{"formula": "cubic CdS(110) on top of GaSb(110)", "xc": "r²SCAN+rVV10", "interface separation energy [J m-2]": 1.19, "minimum atom–atom distance between film and substrate [angstrom]": 2.36, "interface dipole potential step ΔV [eV]": 0.20}
{"formula": "Ga₄GeO₈(201̄) on top of BaAgP(0001)", "xc": "r²SCAN+rVV10", "interface separation energy [J m-2]": 0.83, "minimum atom–atom distance between film and substrate [angstrom]": 2.58, "interface dipole potential step ΔV [eV]": 3.51}
{"formula": "HfSi(001) on top of Yb(111)", "xc": "r²SCAN+rVV10", "interface separation energy [J m-2]": 2.41, "minimum atom–atom distance between film and substrate [angstrom]": 2.98}
{"formula": "4H SiC(112̄0) on top of InGaN₂(010) [wurtzite (10-10)]", "xc": "r²SCAN+rVV10", "interface separation energy [J m-2]": 2.75, "minimum atom–atom distance between film and substrate [angstrom]": 1.58, "interface dipole potential step ΔV [eV]": 0.74}
{"formula": "Sr₂Ta₂O₇(010) on top of rhombohedral CuAlO₂(011̄2)", "xc": "r²SCAN+rVV10", "interface separation energy [J m-2]": 0.76, "minimum atom–atom distance between film and substrate [angstrom]": 2.04, "interface dipole potential step ΔV [eV]": -1.55}
{"formula": "TiAlN₂(001) [rock salt (100)] on top of SrO(100)", "xc": "r²SCAN+rVV10", "remark": "this method failed a lab check: work of separation", "interface separation energy [J m-2]": 0.91}
{"formula": "NiTe₂(0001) on top of Ta₂C(0001)", "xc": "r²SCAN+rVV10", "interface separation energy [J m-2]": 2.68, "minimum atom–atom distance between film and substrate [angstrom]": 2.72, "contact potential difference Φ(film) − Φ(substrate) [eV]": -0.39}
{"formula": "Ru(0001) on Ni2Si(101) (Co2Si structure)", "xc": "r²SCAN+rVV10", "work of interfacial separation per unit area [J m-2]": 4.76, "work of adhesion (lesser of the work of separation and twice the metal surface energy) [J m-2]": 4.76, "Young contact angle θY [degrees]": 62, "metal–substrate distance [angstrom]": 1.78}